DFT results

compound & symmetry & functional & remark & mixing energy relative to PtAlO$_4$ and NiAlO$_4$ in the Pmmm structure [meV per atom] \\
\hline
NiPtAl2O8 & Pmmm & r²SCAN & doubtful: the cell and its end members may not have kept one structure & -7.486 \\